{"formula": "tetragonal NbS2 (niobium disulphide)", "sg": "P4_2/mnm", "xc": "DFT (PBEsol)", "volume per atom [Å³/atom]": 19.7}
{"formula": "orthorhombic GaAl2Sb3(010) surface", "sg": "Imm2", "case": "19.6 Å slab", "xc": "MACE-MPA-0 (machine-learned potential)", "surface energy σ [J m⁻²]": 0.53}